DFT results

CH₃CH₂O on the (110) surface of molybdenum precovered with 3.6 PF₃ species per nm², surface cell area 1.12 nm²
functional: rev-vdW-DF2
Bader net charge Q_ads: -0.54 e
work function change upon adsorption, ΔΦ: -0.27 eV
highest harmonic wavenumber of the adsorbate: 3042 1/cm

CH₃CH(CH₃)OH adsorbed on the MeCp-precovered Rh(111) surface (1.9 MeCp/nm²), surface cell area 1.57 nm²
functional: rev-vdW-DF2
Bader net charge Q_ads: -0.01 e
work function change upon adsorption, ΔΦ: -0.18 eV
highest harmonic wavenumber of the adsorbate: 3342 1/cm

SiH2Cl2 adsorbed on Co/Si-terminated CoSi(100) precovered with 2.6 acac per nm², 1.56 nm² cell, acac: acetylacetonate
functional: rev-vdW-DF2
remark: it may split as it lands
Bader net charge Q_ads: -0.02 e
work function change upon adsorption, ΔΦ: 0.37 eV
highest harmonic wavenumber of the adsorbate: 2281 1/cm

C₂H₅ adsorbed on the Ir(111) surface with 1.9 preadsorbed Cp ligands per nm², surface cell area 1.61 nm²
functional: rev-vdW-DF2
remark: the layer has a lower arrangement that the search missed
Bader net charge Q_ads: -0.14 e
work function change upon adsorption, ΔΦ: -0.01 eV
highest harmonic wavenumber of the adsorbate: 2967 1/cm

CH₃CHCH₂ on Al/Rh-terminated RhAl(110) in the presence of preadsorbed Al(CH₃) (5.9 × 10¹⁴ cm⁻²), surface cell area 1.01 nm²
functional: rev-vdW-DF2
Bader net charge Q_ads: 0.00 e
work function change upon adsorption, ΔΦ: -0.01 eV
highest harmonic wavenumber of the adsorbate: 3123 1/cm

CH2OH adsorbed on Ru(0001) precovered with 5.9 CO per nm², 1.02 nm² cell
functional: rev-vdW-DF2
Bader net charge Q_ads: -0.15 e
work function change upon adsorption, ΔΦ: -0.27 eV
highest harmonic wavenumber of the adsorbate: 3390 1/cm